With r²SCAN, we obtain for TaI2ClF6 (space group P2_12_12) a field gradient Vzz at I of 211.44 10²¹ V/m², an asymmetry η of the gradient at I of 0.05 and a frequency of ¹²⁷I's highest NQR line of 1054.6 MHz.
Calculations on SnI2Cl6 (space group I4/m) with r²SCAN yield a field gradient Vzz at I of 193.72 10²¹ V/m², an asymmetry η of the gradient at I of 0.08 and a frequency of ¹²⁷I's highest NQR line of 965.5 MHz.